Calculated properties

[r2SCAN+rVV10] CaMgSi₂O₆ glass, reaction Ca-O + NH3 → Ca-NH2 + H-O of one molecule with one Ca-O bond, a single bond of length 2.38 Å selected for low TS energy, target Ca bound to 5 O, departing O bound to 1 Si plus 3 Ca at 112°, 118° and 136° from the bond (remark: a learned potential made the glass; other bonds change too): zero-point correction to the energy of the molecule beside the bond before it reacts (relative to the free gas and the empty glass) = 0.14 eV, zero-point correction to the transition-state energy (relative to the free gas and the empty glass) = 0.05 eV, zero-point correction to the reaction energy (from the free gas and the empty glass) = 0.09 eV
[r2SCAN+rVV10] clean Ru(0001), band of the antisymmetric C-H stretch of CH3 bonded to Si (2 modes per cell) at the reacting site after the step SiHMe3 → SiMe3* + H*, 1.0 nm² surface cell (remark: the product may have lower forms): mean length of the stretching bonds = 1.094 Å, Cartesian force constant between the bond's two atoms (along the bond) = 30.3 eV/Å²
[PBEsol ΔSCF on r2SCAN+rVV10 geometries] pristine GaAs (110) facet, C atom (bonded to 3 H and N; one of 8 alike) of intact adsorbed Hf(NMe2)4, at a coverage of 0.74/nm² (remark: not checked against measurements): core-level C 1s binding-energy shift (relative to C bonded to 3 H and N in gaseous Hf(NMe2)4, a mean over 8 such atoms) = -0.21 eV
[optB88-vdW//rev-vdW-DF2] reaction Rh(acac)(CO)2(g) → Rh(s) + CH2C(OH)CHCO(g) + 1/2 C2H2(g) + 2 CO(g) + H2(g), acac: acetylacetonate (remark: this method missed its lab check, putting depositions too far uphill): electronic reaction energy = 5.03 eV, reaction free energy with each gas at 1 bar (200 °C) = 2.15 eV, reaction free energy with each gas at 1 bar (300 °C) = 1.63 eV, reaction free energy with each gas at 1 bar (400 °C) = 1.12 eV
[PW6B95-D3(BJ)//ωB97X-D3(BJ)] gas-phase protolysis Sc(MeCp)3 + HCOOH → Sc(HCOO)(MeCp)2 + MeCpH, MeCpH: 1-methylcyclopentadiene (remark: the same calculation in ωB97M-V missed its lab check on activation energies): activation enthalpy at 298 K (from separated reactants, singlet path) = -37.6 kJ/mol
[CCSD(T)//ωB97X-D3(BJ)] gas-phase reaction Ta(OH)F₄ + H₂O → Ta(OH)₂F₃ + HF (remark: the same calculation in ωB97M-V missed its lab check on transition metals' reaction enthalpies): reaction enthalpy at 298 K = 27.8 kJ/mol
[HISS] alpha-quartz SiO2 in P3221, Mg on Si's site next to a vacancy of O, net spin 0 μB at charge 0 and 1 μB at charge -1, in a metastable form at charge -1 (remark: other motions may carry the capture; one vibration describes it poorly; from an extrapolated curve; such barriers missed their lab check, and real ones can be far lower): Marcus capture barrier (hole capture at charge -1) = 0.46 eV
[DD-r2SCAN] wurtzite ZnO in P6₃mc, complex of an In-for-Zn substitution and a Zn vacancy (InZn–VZn), charge-state-specific ground-state geometry (remark: not checked against measurements): transition level above valence band (0/-1) = 1.33 eV, pressure coefficient of the transition level's height above the valence band (0/-1) = -17 meV/GPa, pressure coefficient of the transition level's depth below the conduction band (0/-1) = 33 meV/GPa